Formula; Case; Theory; Result
gaseous Hf(SH)4; name: tetrakis(sulfanyl)hafnium; ωB97M-V//ωB97X-D3(BJ); "S 3p share of the orbital emptied by vertical ionization 94 %; root-mean-square radius of the orbital emptied by vertical ionization 2.3 Å"
gaseous PH2(SMe); name: (methanethiolato)phosphine; ωB97M-V//ωB97X-D3(BJ); "S 3p share of the orbital emptied by vertical ionization 86 %; H 1s share of the orbital emptied by vertical ionization 12 %; root-mean-square radius of the orbital emptied by vertical ionization 1.5 Å"